Calculated properties

Q: What does r²SCAN give for Na2SeI4 [#139]?
A: The D_calc is 3.954 g/cm^3, the average nearest-neighbor distance is 3.005 angstrom, the a-axis length is 7.925 angstrom, the lattice parameter c is 8.460 angstrom and the mean bond length between the Na site and its 8 nearest neighbours is 3.510 angstrom.

Task: estimate the r²SCAN result for Mg4ZnTe5 [R3m].
Answer: D_calc 4.064 g/cm^3, average nearest-neighbor distance 2.751 angstrom, a-axis length 4.516 angstrom, lattice parameter c 55.58 angstrom and mean bond length between the Te site and its 4 nearest neighbours 2.770 angstrom

Q: What does r²SCAN give for the Ti-Ag compound TiAg2 [#191]?
A: The D_calc is 8.619 g/cm^3, the average nearest-neighbor distance is 2.694 angstrom, the a-axis length is 4.660 angstrom, the lattice parameter c is 2.701 angstrom and the d_min(Ag–any atom) is 2.690 angstrom.

In experiments on CuO (tenorite, C2/c), the density is 6450 kg/m³.
Q: What does r²SCAN give for copper oxide (CuO) [#88]?
A: The D_calc is 6.588 g/cm^3, the average nearest-neighbor distance is 1.870 angstrom, the a-axis length is 6.041 angstrom, the lattice parameter c is 8.791 angstrom and the avg. 1NN shell distance (Cu site) is 1.891 angstrom.

Task: estimate the r²SCAN result for the Ca-Y-Pd-Ga compound CaYPd4Ga2 [#187].
Answer: D_calc 7.607 g/cm^3, average nearest-neighbor distance 2.695 angstrom, a-axis length 4.355 angstrom, lattice parameter c 9.224 angstrom and mean bond length between the Ga site and its 6 nearest neighbours 2.605 angstrom

Task: estimate the r²SCAN result for cesium aluminum silicide (CsAlSi) [#187].
Answer: D_calc 3.183 g/cm^3, average nearest-neighbor distance 2.963 angstrom, a-axis length 4.256 angstrom, lattice parameter c 6.250 angstrom and mean bond length between the Cs site and its 18 nearest neighbours 4.069 angstrom

Q: What does r²SCAN give for ordered In0.25Ga0.75Sb [#8]?
A: The D_calc is 5.542 g/cm^3, the average nearest-neighbor distance is 2.672 angstrom, the a-axis length is 14.63 angstrom, the length of lattice vector b is 4.407 angstrom, the lattice parameter c is 7.652 angstrom and the lattice parameter β (conventional cell) is 99.94 deg.

Task: estimate the HSE06 result for potassium silver iridium chloride (K2AgIrCl6) [#164].
Answer: D_calc 3.384 g/cm^3, average nearest-neighbor distance 2.577 angstrom, a-axis length 6.978 angstrom, lattice parameter c 6.878 angstrom and mean bond length between the K site and its 9 nearest neighbours 3.422 angstrom

Task: estimate the r²SCAN result for barium copper selenide (BaCu2Se2) [#141].
Answer: D_calc 5.010 g/cm^3, average nearest-neighbor distance 2.465 angstrom, a-axis length 6.598 angstrom, lattice parameter c 12.86 angstrom and mean bond length between the Se site and its 2 nearest neighbours 2.263 angstrom

Q: What does r²SCAN+D3(BJ) give for HfZrTa2Se8 [C2/m]?
A: The D_calc is 7.411 g/cm^3, the average nearest-neighbor distance is 2.629 angstrom, the a-axis length is 25.61 angstrom, the length of lattice vector b is 3.627 angstrom, the lattice parameter c is 6.284 angstrom and the lattice parameter β (conventional cell) is 104.1 deg.

Q: What does r²SCAN give for YAgAs [P-6m2]?
A: The D_calc is 6.999 g/cm^3, the average nearest-neighbor distance is 2.732 angstrom, the a-axis length is 4.335 angstrom, the lattice parameter c is 3.961 angstrom and the mean bond length between the Ag site and its 3 nearest neighbours is 2.503 angstrom.

Task: estimate the r²SCAN result for tantalum titanium vanadium carbide (Ta2Ti3VC3) [#156].
Answer: D_calc 8.420 g/cm^3, average nearest-neighbor distance 2.117 angstrom, a-axis length 3.046 angstrom, lattice parameter c 14.54 angstrom and mean bond length between the Ti site and its 3 nearest neighbours 2.120 angstrom